| crystal | space group | system | method | remark | result |
|---|---|---|---|---|---|
| Pb2HfNbO6 | Fm-3m | - | MS1 | - | computed band gap 0.00 eV |
| strontium ruthenium iron selenide Sr3RuFe2Se9 | P-3m1, no. 164 | - | DFT-PBEsol | doubtful | density 5.742 g/cm³; mean distance to the nearest neighbour 2.586 Å; lattice constant a 6.842 Å; lattice constant c 8.461 Å; mean distance from the Se site to its 2 nearest neighbours 2.435 Å |
| LuZnSn2 intermetallic | P4/nmm, no. 129 | - | DFT-r2SCAN | - | density of states within about 0.2 eV of the Fermi level 0.375 states/eV per atom |
| C2H8FN4O4P | Cc | -2.4% uniaxial strain along [001], other dimensions held | HSE06+D3 | - | computed smallest direct gap 6.691 eV; energy relative to the unstrained cell 0.822 meV/atom; uniaxial stress, positive in tension -0.616 GPa |
| Sc3In2N5 | Immm | - | DFT-PBEsol | - | hole mass (harmonic mean over directions) 0.530 m_e; shear modulus (Hill average) 125.1 GPa; Young's modulus (Hill average) 309.9 GPa; Poisson's ratio (Hill average) 0.238; longitudinal speed of sound in a polycrystal 7.695 km/s |
| Y2ZrIr3 | P4/mmm | - | MS0 | - | volume 19.1 Å³ per atom |
| VRhAu | I4mm | - | PBEsol+SOC | - | density of states within about 0.2 eV of the Fermi level 0.962 states/eV per atom |
| BaCaAg2Te2F2 | P4mm, no. 99 | - | DFT-r2SCAN | - | hole mass (harmonic mean over directions) 0.509 m_e |